## PSe₄Th₅ in No. 139
r2SCAN+rVV10 results
wavelength of the dip in reflectivity: 440 nm
reflectance R(λ_dip): 16 %

## Cs₂F₆LiTl in No. 225
r²SCAN results
electric field gradient Vzz at Cs: 0.00 ×10²¹ V/m²
electric field gradient Vzz at Li: 0.00 ×10²¹ V/m²
electric field gradient Vzz at Tl: 0.00 ×10²¹ V/m²
electric field gradient Vzz at F: 10.9 ×10²¹ V/m²
asymmetry parameter of the electric field gradient at F: 0.00

## Br₆CuPd in No. 12
HSE results
calculated minimum vertical gap between the valence and conduction bands: 1.50 eV

## Fe₃O₈RhZn₂ in No. 166
r2SCAN+U results
TN: 41 K
magnetic transition temperature (MFA): 83 K
asymptotic Curie temperature: 31 K
width of the magnon spectrum: 16 meV
speed of the fastest magnons: 2.0 km/s
lowest magnon propagation speed: 0.26 km/s

## Rb2Cu2ZrTe4 in C222
r2SCAN+rVV10 results
energy above the convex hull: 0.0 meV per atom
cohesive energy Ec: 3.75 eV per atom
mass per unit volume: 5.32 g/cc
formation energy per atom including spin-orbit coupling: -0.869 eV per atom

## F₈RbTaTl₂ in No. 10
r²SCAN results
density-of-states mass of conduction electrons: 1.3 m_0
conduction band effective density of states Nc at 300 K: 3.7e+19 per cm³
gap to the next-higher conduction band: 0.16 eV
mh: 2.6 m_0
mdh*: 3.7 m_0
300 K effective density of valence-band states NV: 1.8e+20 per cm³

## HgIPo in No. 12
r2SCAN+rVV10 results
conduction-band effective mass: 0.14 m_0

## Ce₃S₈TiTl₃ in No. 166
r2SCAN+rVV10 results
magnitude of the spin contribution to the cerium magnetic moment in the presence of SOC: 0.93 μB
total spin magnetic moment with spin-orbit coupling: 1.07 μB per formula unit

## In₃Pt₂Zr₃ in No. 189
r²SCAN results
g(EF): 0.49 per eV per atom

## C₁₀H₄O₂S₄ in No. 2
r2SCAN+rVV10 results
sulfur 3p occupation number per atom: 3.8
sulfur 3p band centre (filled states only, valence band top at zero): -3.46 eV

## Al₅Pd₆Sc in No. 65
r²SCAN results
scandium 3d occupation number per atom: 1.7
Sc 3d-band center vs. EF (occupied states): -3.13 eV
palladium 4d occupation number per atom: 9.3
Pd 4d-band center vs. EF (occupied states): -4.03 eV
aluminum 3p occupation number per atom: 2.2
Al 3p-band center vs. EF (occupied states): -4.02 eV

## Tl2AgCuBr5 in Cmc21
r2SCAN+U+rVV10 results
distance between the nearest copper and bromine atoms: 2.41 Å
distance between the nearest silver and bromine atoms: 2.75 Å
distance between the nearest thallium and bromine atoms: 3.17 Å